## Nb2PtCu (space group I4/mmm)
PET-OMat-S (machine-learned potential) results
E_f: -0.27 eV atom⁻¹

## VRuCu2 (space group P4/mmm)
HSE06 results
E_f: 0.01 eV atom⁻¹

## InAl3TeSe3 (space group Cm)
rev-vdW-DF2 results
E_f: -0.61 eV atom⁻¹

## Sc3IrGaAl2Ge2 (space group Amm2)
r2SCAN results
E_f: -0.94 eV atom⁻¹

## Mg2Zn3Se5 (space group R3m)
rSCAN results
remark: doubtful: it includes the strain energy of another functional's geometry
E_f: -1.08 eV atom⁻¹

## Ca2SnGeTe4 (space group P2/m)
MS1 results
E_f: -0.86 eV atom⁻¹

## AsSbOS2 (space group P4/nmm)
rMS-RPBEl results
remark: doubtful: it includes the strain energy of another functional's geometry
E_f: -0.16 eV atom⁻¹

## LuAlSi2O7 (space group C2)
MACE-MPA-0 (machine-learned potential) results
E_f: -3.22 eV atom⁻¹

## Sn3Pb5 (space group P-43m)
PBEsol results
E_f: 0.22 eV atom⁻¹

## MoRh6Sn (space group P4/mmm)
HSE06 results
E_f: -0.41 eV atom⁻¹

## CdBePH (space group P3m1)
PET-OMAD-S (machine-learned potential) results
E_f: 0.08 eV atom⁻¹

## Na2HfCl4Br2 (space group I4/m)
optB88-vdW results
E_f: -1.99 eV atom⁻¹